Calculated properties

PbSiTeO6 [P312]; r2SCAN meta-GGA; r2SCAN-BTE phonon thermal conductivity at 300 K, maximised over all directions: 6.98 W m⁻¹ K⁻¹; lattice thermal conductivity enhancement on isotopic purification at 300 K (r2SCAN): 1.2 %
orthorhombic SZO [Pnma]; r2SCAN meta-GGA; r2SCAN-BTE phonon thermal conductivity at 300 K, maximised over all directions: 3.90 W m⁻¹ K⁻¹
tetragonal In₂CuLiTe₄ [I-4]; r²SCAN+rVV10; r2SCAN-BTE phonon thermal conductivity at 300 K, maximised over all directions: 5.47 W m⁻¹ K⁻¹
half-Heusler BiNiEr; r²SCAN+rVV10; r2SCAN-BTE phonon thermal conductivity at 300 K, maximised over all directions: 12.91 W m⁻¹ K⁻¹